Calculated properties

β-Si3N4(0001) with 6.0 NH2 and 6.0 NH per nm², reaction N-H* + Si2H6 → N-SiH2(SiH3)* + H2 (first ligand exchange), 1.50 nm² cell by r2SCAN+rVV10 → new Si-N bond length in the product 1.71 Å